DFT results

| crystal | space group | case | method | remark | result | observed |
|---|---|---|---|---|---|---|
| Ba2CoO7Si2 | #113 | Cu-for-Co substitution (Cu_Co), 1-in-4 replacement | PBEsol | - | computed largest spacing between adjacent energy levels near the Fermi level 0.593 eV; computed energy gap between occupied and unoccupied states 0.000 eV | - |
| PbCd5S2Se4 | Cm | neutral Cd vacancy (site 5 of 5), 36-atom cell, from the pure elements | r2SCAN | - | E_form 3.0 eV | - |
| Ca6Pd5 | #12 | Pt-for-Pd substitution (Pt_Pd) (site 1 of 3), 1-in-15 replacement | SOGGA | - | substitution energy E_sub -0.5 eV | - |
| CuGaGeZr | #129 | - | r2SCAN | - | electronic density of states near the Fermi level (within about 0.4 eV) 0.463 states/eV per atom | - |
| HfIn2Pd4Zr | #187 | (11-20) face, 11.2 Å thin film | rev-vdW-DF2 | - | electronic density of states near the Fermi level (within about 0.2 eV) 0.734 states/eV per atom | - |
| C15 Rh2Yb | - | neutral Yb monovacancy (V_Yb), Yb-rich environment, 24 atoms per supercell | HSE06 | doubtful: it includes the strain energy of another functional's geometry | E_form 0.9 eV | - |
| O4OsRb2 | #121 | - | r2SCAN | - | me* 3.24 m_e | - |
| Pd5PtYb2 | #139 | - | r2SCAN | - | bulk modulus B 137 GPa | - |
| Na4SSe3 | #156 | - | HSE06 | - | average volume per atom 25 Å³/atom | - |
| Li | - | film with its surfaces parallel to the (0001) planes, ≈15 Å thick, Li → Ag substitution at the outermost Li sites | r2SCAN+SOC | - | electronic density of states near the Fermi level (within about 0.2 eV) 0.356 states/eV per atom | - |
| stannite-type Cu2Se4SnZn | - | - | r2SCAN | - | cell parameter a 5.689 Å; lattice constant c 11.43 Å | a = 5.681, c = 11.34 Å (stannite, 300 K) |
| Cd2SSe | #59 | - | HSE06 | - | computed band-gap energy 0.6 eV | - |
| CoMnO3 | #148 | - | PBEsol+DMFT | - | largest local d moment surviving at long times in the paramagnet 2.956 Bohr magnetons; largest instantaneous d-shell moment m_inst 3.136 Bohr magnetons | - |
| TaTi5 | P6/mmm | - | r2SCAN | - | average volume per atom 17 Å³/atom | - |
| Ge2PtRh | #31 | Co-for-Rh substitution (Co_Rh), 1-in-8 replacement | r2SCAN+rVV10 | - | electronic density of states near the Fermi level (within about 0.4 eV) 0.222 states/eV per atom | - |
| La8As5P | I-4 | K substituting for La (9-fold site), 1 in 16 | PET-OMat-S (machine-learned potential) | - | substitution energy E_sub 1.4 eV | - |
| Mg2Te7Zn5 | #44 | neutral Zn monovacancy (V_Zn) (site 2 of 3), 28-atom host supercell | r2SCAN | - | average nearest-neighbor outward relaxation at the defect site -0.147 Å; largest displacement of a host atom 0.253 Å | - |
| AgBa2Zn3 | #69 | neutral Zn self-interstitial (Zn_i), 24-atom supercell, elemental reference states | PET-OMat-S (machine-learned potential) | doubtful | E_form 0.7 eV | - |
| Mo2Se2Te4V | #156 | Sb-for-Se substitution (Sb_Se) (site 1 of 2), 1-in-8 replacement | PBE0 | - | computed largest spacing between adjacent energy levels near the Fermi level 0.845 eV; computed energy gap between occupied and unoccupied states 0.845 eV; total magnetic moment per cell 3 Bohr magnetons; largest local magnetic moment (spin contribution) 1.349 Bohr magnetons | - |
| Sc5Al3N8 | P2/m | Hg substituting for Al (site 1 of 2), 1 in 6 | DD-RSH-CAM | doubtful | total magnetic moment per cell 0.500 Bohr magnetons; largest local magnetic moment (spin contribution) 0.123 Bohr magnetons | - |
| CaIrP | #198 | Au-for-Ir substitution (Au_Ir), 1-in-8 replacement | LDA | - | substitution energy E_sub 0.8 eV | - |
| O3ScY | #148 | neutral Sc self-interstitial (Sc_i), 40-atom supercell, elemental reference states | r2SCAN | doubtful | E_form 2.5 eV | - |
| AsCl6K2Tl | #146 | neutral Tl self-interstitial (Tl_i), 30-atom host supercell | r2SCAN | - | total magnetic moment per cell 1 Bohr magnetons; largest local magnetic moment (spin contribution) 0.408 Bohr magnetons | - |
| KCr5Se8 | C2/m | neutral Se interstitial, 28-atom cell, from the pure elements | MACE-MPA-0 (machine-learned potential) | - | E_form 1.5 eV | - |